{"formula": "NiTe", "sg": "R-3m", "case": "two-dimensional crystal, N = 2 layers", "xc": "PBE+D3(BJ)", "electronic DOS in a window of about ±0.2 eV centered on the Fermi energy [states/eV per atom]": 0.734}
{"formula": "ScGaAl2N4(110)", "sg": "P4mm", "case": "slab thickness = 10.7 Å", "xc": "PET-OMAD-S (machine-learned potential)", "E_surf [J m⁻²]": 1.0}
{"formula": "Si4H", "case": "two-dimensional crystal, outermost H replaced by Cl", "xc": "DFT (PBEsol)", "computed lowest direct band-gap energy E_dir [eV]": 1.439}
{"formula": "SrZnPF(100)", "sg": "P4/nmm", "case": "slab thickness = 4.0 Å", "xc": "PBE0@PBE", "computed lowest direct band-gap energy E_dir [eV]": 2.814}
{"formula": "t-Se", "xc": "PBE+D3(BJ)", "harmonic mean of the directional hole effective masses [m_0]": 0.235, "experiment": "hole mass 1.4 m_e (trigonal, density-of-states)"}
{"formula": "zinc-blende AlAs", "sg": "F-43m", "xc": "PBE+D4", "remark": "doubtful: it includes the strain energy of another functional's geometry", "enthalpy of formation [eV atom⁻¹]": -0.4, "experiment": "formation enthalpy -27.8 kcal/mol (298 K)"}
{"formula": "MnCoF4", "case": "(100)-cut slab, ~10 Å thick ({110} of the parent tetragonal lattice), outermost F replaced by Br", "xc": "PBE+U", "total magnetic moment per atom [μ_B/atom]": 1.3}
{"formula": "cinnabar HgTe", "sg": "P3_121", "case": "Cl at the Te position, 1 in every 12 substituted", "xc": "DFT (PBEsol)", "computed HOMO-LUMO energy gap ΔEHL [eV]": 0.000}
{"formula": "MgZnO2", "sg": "Pmn2_1", "case": "neutral Mg vacancy, vs. pure elements, 32 atoms/cell", "xc": "MACE-MPA-0 (machine-learned potential)", "energy of formation [eV]": 6.7}
{"formula": "AgInSe2(100)", "sg": "P4/nmm", "case": "slab thickness = 7.9 Å", "xc": "r2SCAN meta-GGA", "ionisation energy [eV]": 4.8}
{"formula": "Ga2AsP", "sg": "P-4m2", "case": "neutral Ga-on-P antisite, 32-atom cell, from the pure elements", "xc": "RPBE", "remark": "doubtful: it includes the strain energy of another functional's geometry", "energy of formation [eV]": 2.2}
{"formula": "hcp Ru(10-10)", "case": "slab thickness = 9.3 Å", "xc": "PW91", "electronic DOS in a window of about ±0.2 eV centered on the Fermi energy [states/eV per atom]": 1.240}
{"formula": "Ge3Si5", "sg": "Amm2", "xc": "r2SCAN meta-GGA", "V/N [Å³/atom]": 21}
{"formula": "HfO2(100)", "sg": "P4_2/nmc", "case": "slab thickness = 7.2 Å", "xc": "PBE0@PBE", "computed band gap [eV]": 6.3, "experiment": "bulk HfO2 (phase not stated): band gap 6.0 eV"}
{"formula": "Ti4Al2CN(10-10)", "sg": "P-3m1", "case": "slab thickness = 10.5 Å", "xc": "MACE-MPA-0 (machine-learned potential)", "E_surf [J m⁻²]": 2.5}
{"formula": "Zn2PBr", "sg": "P3m1", "case": "two-dimensional crystal, N = 4 layers", "xc": "DFT-LDA", "E_vac − EF [eV]": 4.3}